Calculated properties

At the PBE level, BaTaAu4Al4 in P4mm shows a formation energy of -0.27 eV/atom.

According to PBE+D3(BJ), HfSSe in P2/m (biaxially strained by +1.5% in the (100) plane) has a longest S bond length in the first coordination shell of 2.561 Å and a strain perpendicular to the (100) plane of -0.611 %.